First-principles data

Calculations on the (10-10) surface of TaCo [P63/mmc] (4.3 Å film) with GGA-PBEsol yield a specific surface energy of 3.22 J m-2.

Calculations on PbY6GeC2 [#225] with r²SCAN yield a formation energy from the elements of -0.74 eV atom⁻¹.

Calculations on Ta8AgAu3 [P1] with EAM (force field) (remark: doubtful: it relaxed to a cell whose proportions differ from the given one's by over 8%) yield a Voigt–Reuss–Hill shear modulus of 48.57 GPa, a Hill-averaged Young's modulus of 132.4 GPa, a highest Gamma-point phonon wavenumber of the calculated cell of 160.2 cm^-1, a ΔH_mix relative to Ta2Au (C2/m) and Ta2Ag (C2/m) of -4.695 meV/atom, a Poisson's ratio (Hill) of 0.363 and a polycrystalline longitudinal sound velocity of 3.733 km/s.

With r²SCAN, we obtain for Ga2Ru2V3(10-11) surface [#166] (d_slab = 3.6 Å) a mean density of states in a window of roughly ±0.2 eV centred on EF of 1.135 states/eV per atom.

Calculations on Li substituting for Sn in Ti2Sn [P63/mmc] (1 in 12) with HISS yield a mean density of states in a window of roughly ±0.4 eV centred on EF of 0.388 states/eV per atom.

Calculations on Pt on the In site in monoclinic TaInO4 (25% Pt doping) with HSE yield an a-axis lattice constant of 4.809 Å, a cell length b of 5.805 Å, a lattice parameter c of 5.146 Å, a mean distance between the dopant and its 6 nearest neighbours of 2.120 Å and a relative variation of the volume per atom of -0.816 %.

With MACE-MPA-0 (machine-learned potential), we obtain for CuUPO(100) surface [#129] (d_slab = 7.4 Å) a specific surface energy of 1.24 J m-2.

Calculations on PbSn3Ru2 [#42] with r²SCAN yield a Pb–neighbour distance averaged over the 15 closest atoms of 3.262 Å.

Calculations on a neutral Se-site vacancy (site 1 of 4) in a sheet of Pt3Se4Te2 (relative to the pure elements, supercell of 27 atoms) with r²SCAN yield a defect formation energy of 2.10 eV.

With rVV10, we obtain for Cl substituting for Te (6-fold site) in GeAs2Te4 [R-3m] (1 in 16) a substitution energy of -0.79 eV.

Calculations on W2TaHfSi2(110) surface [#42] (d_slab = 6.5 Å) with PET-OMAD-S (machine-learned potential) yield a specific surface energy of 2.57 J m-2.

Calculations on MgMnHfSe4 [Imma] with r²SCAN yield an a-axis lattice constant of 7.789 Å, a cell length b of 7.834 Å and a lattice parameter c of 11.28 Å.

With HSE, we obtain for Cs2N3Br(100) surface [#127] (d_slab = 6.3 Å) a calculated Eg of 4.80 eV.

With TM, we obtain for neutral Si on the Ti site (site 2 of 4) in Ni3RuTi4Si4 [#6] (calculated in a cell of 24 atoms) a mean density of states in a window of roughly ±0.4 eV centred on EF of 0.620 states/eV per atom.

Calculations on Pt3PdRh4O8 [#166] with MACE-MPA-0 (machine-learned potential) yield a formation energy from the elements of -0.60 eV atom⁻¹.

With HSE, we obtain for the (101) surface of Ti4SiBi2 [I4/mcm] (8.9 Å film) (remark: doubtful: it includes the strain energy of another functional's geometry) a specific surface energy of 1.45 J m-2.

With HSE, we obtain for Bi on the Sn site in SnSr4O6 [#167] (on 1 of 4 sublattice sites) an a-axis lattice constant of 9.963 Å, a lattice parameter c of 12.06 Å, a mean distance between the dopant and its 6 nearest neighbours of 2.236 Å and a relative variation of the volume per atom of 1.758 %.

Calculations on a sheet of 1T-SnS2 (1 layer thick) with r2SCAN+rVV10 yield an average electron effective mass of 0.37 m0.

With r2SCANh, we obtain for RuLa2CaO6 [#14] (remark: doubtful) a calculated widest DOS gap near the Fermi level EF of 1.545 eV.

Calculations on Lu on the Mg site in cubic Mg2Ge (on 1 of 32 sublattice sites) with r2SCAN+D3(BJ)-ATM+SOC yield a substitution energy of -0.12 eV.

Calculations on GaCu2Y2(100) surface [#71] (d_slab = 8.2 Å) with DFT-LDA (remark: doubtful: it includes the strain energy of another functional's geometry) yield a specific surface energy of 1.65 J m-2.

Calculations on SnNbTi2(001) surface [#63] (d_slab = 9.4 Å) with r²SCAN yield a mean density of states in a window of roughly ±0.2 eV centred on EF of 1.040 states/eV per atom.

Calculations on In3Ag(11-20) surface [#187] (d_slab = 8.1 Å) with HSE yield a mean density of states in a window of roughly ±0.2 eV centred on EF of 0.395 states/eV per atom.

With r²SCAN, we obtain for Ga on the Ir site in Al3Ir [#194] (25% Ga doping) a mean density of states in a window of roughly ±0.4 eV centred on EF of 0.268 states/eV per atom.